Simulation summary

We ran r2SCAN+rVV10 on WF6 adsorbed on clean (110) surface of molybdenum (slab cell with a surface area of 1.12 nm²) (remark: the adsorbed molecule has a nearly broken bond) and found that its closest W···Mo contact, W of the molecule to Mo of the surface is 2.49 angstrom.